Computed values

- gaseous Co(MeCp)(chd), name: (1,3-cyclohexadiene)(methylcyclopentadienyl)cobalt: ωB97X-D3(BJ) Co partial atomic charge (Hirshfeld) 0.09 e, methylcyclopentadienyl ligand charge (Hirshfeld) -0.01 e, Hirshfeld charge on the 1,3-cyclohexadiene ligand -0.08 e